{"compound": "NaC6", "space_group": "Pmmm", "method": "DFT-r2SCAN", "energy of formation [eV per atom]": 0.0}
{"compound": "LaCu2O4", "space_group": "C2/m", "method": "DFT-r2SCAN", "energy of formation [eV per atom]": -1.8}
{"compound": "CdZnP4", "space_group": "Cc", "method": "DFT-r2SCAN", "energy of formation [eV per atom]": -0.2}
{"compound": "Sr2EuNb4O8Te", "space_group": "P2_1/m", "method": "DFT-r2SCAN", "energy of formation [eV per atom]": -2.7}
{"compound": "Sc4CON2", "space_group": "P4/mmm", "method": "DFT-r2SCAN", "energy of formation [eV per atom]": -2.1}
{"compound": "AgGaO2", "space_group": "Pna21", "method": "DFT-r2SCAN", "energy of formation [eV per atom]": -1.3}
{"compound": "NaCaTi2W2Co4GeAs5", "space_group": "Pm", "method": "DFT-r2SCAN", "energy of formation [eV per atom]": -0.6}
{"compound": "WTc3", "space_group": "P6_3/mmc", "method": "DFT-r2SCAN", "energy of formation [eV per atom]": 0.1}
{"compound": "ZnIn6As4Se4", "space_group": "F-43m", "method": "r²SCAN+rVV10", "energy of formation [eV per atom]": -0.5}
{"compound": "Ni5Ga2Te2", "space_group": "P-3m1", "method": "DFT-r2SCAN", "energy of formation [eV per atom]": -0.3}
{"compound": "K3Ba2Bi5O15", "space_group": "R-3m", "method": "r²SCAN+rVV10", "energy of formation [eV per atom]": -1.7}
{"compound": "La5Ni4C4", "space_group": "I-4m2", "method": "DFT-r2SCAN", "energy of formation [eV per atom]": -0.3}
{"compound": "Rh2O3(II)-type In2O3", "method": "DFT-r2SCAN", "energy of formation [eV per atom]": -1.8, "observed": "In2O3 (Ia-3): formation enthalpy = -930.9 kJ/mol (298 K)"}
{"compound": "Y3CuSnS7", "space_group": "P63", "method": "DFT-r2SCAN", "energy of formation [eV per atom]": -1.7}
{"compound": "RbZnTiOF5", "space_group": "Imma", "method": "PBE0", "energy of formation [eV per atom]": -3.0}
{"compound": "Cu2(NH3)4SO4", "space_group": "P-42_1c", "method": "r²SCAN+U", "energy of formation [eV per atom]": -0.7}